First-principles data

formula & case & method & remark & result \\
\hline
a-InGaZnO (In:Ga:Zn = 10:1:1) & Ga atom (neighbours O at 1.81, 1.85, 1.85 and 1.92 Å; nearest metal Zn at 2.75 Å; 3.08 Å from the defect) at interstitial H (charge 0; as H on metal; nearest metals Zn at 1.8 Å, In at 2.4 Å, Ga at 2.7 Å, In at 3.0 Å and Ga at 3.1 Å) & LAK on r2SCAN geometries & a learned potential made the glass; this form is never the stable one in HSE06 & s-orbital spin population in the atom's PAW sphere -0.003 electrons; n$_p$↑ − n$_p$↓ within the atomic PAW sphere -0.003 electrons; d-projected spin population within the atomic PAW sphere 0.001 electrons \\
a-InGaZnO (In:Ga:Zn = 1:4:1) & In atom (neighbours O at 2.09, 2.13, 2.15, 2.20 and 2.28 Å; nearest metal Zn at 3.10 Å; 7.05 Å from the defect) at an O vacancy holding one H (charge 0; as H on metal; the missing O was bonded to 1 In and 3 Ga; nearest metals Ga at 1.8 Å, Ga at 2.0 Å, Ga at 2.4 Å, In at 2.5 Å and Ga at 3.3 Å) & LAK on r2SCAN geometries & a learned potential made the glass; this form is never the stable one in HSE06 & s-orbital spin population in the atom's PAW sphere 0.005 electrons; n$_p$↑ − n$_p$↓ within the atomic PAW sphere 0.003 electrons; d-projected spin population within the atomic PAW sphere 0.000 electrons \\
amorphous InGaZnO$_4$ & O atom (neighbours Zn at 1.90 Å (which has 4 O), Zn at 1.95 Å (3 O), Zn at 2.00 Å (4 O), Zn at 2.09 Å (5 O); 3.51 Å from the defect) at an O vacancy (charge +1; the missing O was bonded to 2 Ga and 1 Zn; nearest metals Ga at 2.3 Å, Zn at 2.7 Å, Ga at 3.2 Å, Ga at 3.3 Å and Zn at 3.5 Å) & LAK on r2SCAN geometries & a learned potential made the glass; this form is never the stable one in HSE06 & s-orbital spin population in the atom's PAW sphere 0.005 electrons; n$_p$↑ − n$_p$↓ within the atomic PAW sphere 0.065 electrons \\
amorphous In-Ga oxide (In:Ga = 1:2) & O atom (neighbours Ga at 1.88 Å (which has 4 O), In at 2.11 Å (5 O), In at 2.14 Å (5 O); 2.93 Å from the defect) at an O vacancy (charge +1; the missing O was bonded to 4 In; nearest metals In at 2.2 Å, In at 2.3 Å, In at 2.3 Å, Ga at 3.3 Å and Ga at 3.6 Å) & HSE06 on r2SCAN geometries & a learned potential made the glass; it may ionize in a larger cell; this form is never the stable one in HSE06 & s-orbital spin population in the atom's PAW sphere 0.011 electrons; n$_p$↑ − n$_p$↓ within the atomic PAW sphere 0.064 electrons \\
amorphous In-Ga-Zn oxide (In:Ga:Zn = 1:3:2) & Zn atom (neighbours O at 1.92, 2.01, 2.03 and 2.25 Å; H at 1.60 Å; nearest metal Zn at 2.81 Å; 1.6 Å from the defect) at interstitial H (charge 0; as H on metal; nearest metals Zn at 1.6 Å, Ga at 2.5 Å, Zn at 2.8 Å, Ga at 3.0 Å and In at 3.2 Å) & LAK on r2SCAN geometries & a learned potential made the glass; the structure isn't a minimum in HSE06; this form is never the stable one in HSE06 & s-orbital spin population in the atom's PAW sphere 0.005 electrons; n$_p$↑ − n$_p$↓ within the atomic PAW sphere 0.006 electrons; d-projected spin population within the atomic PAW sphere 0.129 electrons \\
amorphous In-Ga-Zn oxide (In:Ga:Zn = 1:1:2) & Zn atom (neighbours O at 1.90, 1.92, 1.94 and 2.05 Å; nearest metal Zn at 3.01 Å; 5.85 Å from the defect) at interstitial H (charge 0; as H on metal; nearest metals Zn at 1.7 Å, In at 1.8 Å, Zn at 2.7 Å, Ga at 3.3 Å and In at 3.4 Å) & HSE06 on r2SCAN geometries & a learned potential made the glass; the structure isn't a minimum in HSE06; this form is never the stable one in HSE06 & s-orbital spin population in the atom's PAW sphere -0.003 electrons; n$_p$↑ − n$_p$↓ within the atomic PAW sphere 0.001 electrons; d-projected spin population within the atomic PAW sphere 0.014 electrons \\
a-GaZnO (Ga:Zn = 2:1) & Ga atom (neighbours O at 1.78, 1.81 and 1.83 Å; nearest metal Zn at 3.01 Å; 1.86 Å from the defect) at an O vacancy (charge +1; the missing O was bonded to 3 Ga; nearest metals Ga at 1.6 Å, Ga at 1.9 Å, Ga at 2.2 Å, Zn at 3.4 Å and Ga at 3.5 Å) & r2SCAN & a learned potential made the glass; this form is never the stable one in HSE06 & s-orbital spin population in the atom's PAW sphere 0.013 electrons; n$_p$↑ − n$_p$↓ within the atomic PAW sphere 0.034 electrons; d-projected spin population within the atomic PAW sphere 0.013 electrons \\
amorphous Ga2O3 & Ga atom (neighbours O at 1.89, 1.93, 1.96, 1.96 and 2.00 Å; nearest metal Ga at 2.89 Å; 5.22 Å from the defect) at an O vacancy holding two H (charge +1; as one H on metal and a hydroxyl; the missing O was bonded to 3 Ga; nearest metals Ga at 2.0 Å, Ga at 2.2 Å, Ga at 2.6 Å, Ga at 2.7 Å and Ga at 2.9 Å) & LAK on r2SCAN geometries & a learned potential made the glass; this form is never the stable one in HSE06 & s-orbital spin population in the atom's PAW sphere 0.004 electrons; n$_p$↑ − n$_p$↓ within the atomic PAW sphere 0.005 electrons; d-projected spin population within the atomic PAW sphere 0.002 electrons \\
amorphous In-Ga-Zn oxide (In:Ga:Zn = 1:3:6) & O atom (neighbours Ga at 1.84 Å (which has 3 O), Ga at 1.85 Å (4 O), Zn at 1.96 Å (4 O); 3.06 Å from the defect) at an O vacancy (charge +1; the missing O was bonded to 2 Ga and 2 Zn; nearest metals Ga at 1.9 Å, Zn at 2.4 Å, Zn at 2.4 Å, Ga at 2.7 Å and Ga at 3.5 Å) & r2SCAN & a learned potential made the glass; this form is never the stable one in HSE06 & s-orbital spin population in the atom's PAW sphere 0.005 electrons; n$_p$↑ − n$_p$↓ within the atomic PAW sphere 0.068 electrons \\
a-GaZnO (Ga:Zn = 1:1) & Ga atom (neighbours O at 1.83, 1.86 and 1.97 Å; nearest metal Zn at 2.68 Å; 1.58 Å from the defect) with the most spin in its sphere at an O vacancy (charge +1; the missing O was bonded to 1 Ga and 2 Zn; nearest metals Ga at 1.6 Å, Zn at 1.8 Å, Zn at 2.3 Å, Ga at 3.1 Å and Ga at 3.5 Å) & LAK on r2SCAN geometries & a learned potential made the glass; this form is never the stable one in HSE06 & s-orbital spin population in the atom's PAW sphere 0.110 electrons; n$_p$↑ − n$_p$↓ within the atomic PAW sphere 0.118 electrons; d-projected spin population within the atomic PAW sphere 0.004 electrons \\
a-InGaZnO (In:Ga:Zn = 5:1:3) & O atom (neighbours In at 2.16 Å (which has 4 O), In at 2.17 Å (5 O), In at 2.23 Å (6 O), In at 2.23 Å (6 O); 3.74 Å from the defect) at an O vacancy (charge +1; the missing O was bonded to 4 In; nearest metals In at 2.0 Å, In at 2.3 Å, In at 2.4 Å, In at 2.6 Å and In at 3.7 Å) & r2SCAN & a learned potential made the glass; it may ionize in a larger cell; this form is never the stable one in HSE06 & s-orbital spin population in the atom's PAW sphere 0.004 electrons; n$_p$↑ − n$_p$↓ within the atomic PAW sphere 0.042 electrons \\
amorphous Ga-Zn oxide (Ga:Zn = 1:2) & Zn atom (neighbours O at 1.87, 1.91 and 1.92 Å; nearest metal Ga at 2.84 Å; 2.53 Å from the defect) at an O vacancy holding one H (charge 0; as H on metal; the missing O was bonded to 2 Ga and 1 Zn; nearest metals Zn at 1.9 Å, Ga at 2.0 Å, Ga at 2.0 Å, Zn at 2.5 Å and Ga at 3.3 Å) & r2SCAN & a learned potential made the glass; it may ionize in a larger cell; this form is never the stable one in HSE06 & s-orbital spin population in the atom's PAW sphere 0.011 electrons; n$_p$↑ − n$_p$↓ within the atomic PAW sphere 0.028 electrons; d-projected spin population within the atomic PAW sphere 0.015 electrons \\
amorphous In-Ga-Zn oxide (In:Ga:Zn = 3:1:1) & O atom (neighbours Ga at 1.89 Å (which has 4 O), In at 2.04 Å (5 O), In at 2.06 Å (3 O); 2.52 Å from the defect) at an O vacancy holding one H (charge 0; as H on metal; the missing O was bonded to 4 In; nearest metals In at 2.1 Å, In at 2.1 Å, In at 2.6 Å, In at 2.6 Å and In at 2.9 Å) & r2SCAN & a learned potential made the glass; it may ionize in a larger cell; this form is never the stable one in HSE06 & s-orbital spin population in the atom's PAW sphere 0.004 electrons; n$_p$↑ − n$_p$↓ within the atomic PAW sphere 0.060 electrons \\
a-InGaZnO (In:Ga:Zn = 1:1:4) & Ga atom (neighbours O at 1.92, 1.94, 1.94 and 2.03 Å; nearest metal Zn at 2.80 Å; 1.77 Å from the defect) with the most spin in its sphere at an O vacancy (charge +1; the missing O was bonded to 1 In, 1 Ga and 2 Zn; nearest metals Ga at 1.8 Å, Zn at 2.2 Å, In at 2.5 Å, Zn at 2.6 Å and Zn at 3.2 Å) & HSE06 on r2SCAN geometries & a learned potential made the glass; this form is never the stable one in HSE06 & s-orbital spin population in the atom's PAW sphere 0.089 electrons; n$_p$↑ − n$_p$↓ within the atomic PAW sphere 0.078 electrons; d-projected spin population within the atomic PAW sphere 0.015 electrons \\
amorphous In-Ga-Zn oxide (In:Ga:Zn = 4:2:3) & In atom (neighbours O at 2.05, 2.12, 2.14, 2.18 and 2.53 Å; nearest metal Zn at 3.13 Å; 2.11 Å from the defect) at an O vacancy (charge +1; the missing O was bonded to 1 In, 1 Ga and 1 Zn; nearest metals Ga at 1.7 Å, Zn at 1.9 Å, In at 2.1 Å, In at 3.2 Å and Ga at 3.3 Å) & HSE06 on r2SCAN geometries & a learned potential made the glass; this form is never the stable one in HSE06 & s-orbital spin population in the atom's PAW sphere 0.002 electrons; n$_p$↑ − n$_p$↓ within the atomic PAW sphere 0.006 electrons; d-projected spin population within the atomic PAW sphere 0.009 electrons \\
a-GaZnO (Ga:Zn = 5:1) & H atom (neighbours Zn at 1.86 Å (which has 4 O), Ga at 1.94 Å (4 O), Ga at 2.19 Å (4 O); nearest O at 2.13 and 2.16 Å) with the most spin in its sphere at interstitial H (charge 0; as H on metal; nearest metals Zn at 1.9 Å, Ga at 1.9 Å, Ga at 2.2 Å, Ga at 2.9 Å and Zn at 2.9 Å) & LAK on r2SCAN geometries & a learned potential made the glass; this form is never the stable one in HSE06 & s-orbital spin population in the atom's PAW sphere 0.276 electrons \\